MS1 predicts that the (110) surface of tetragonal Hf4IrAu (P4/mmm, No. 123) (6.8 Å film) (remark: doubtful: it includes the strain energy of another functional's geometry) has a surface energy γ of 1.9 J/m2.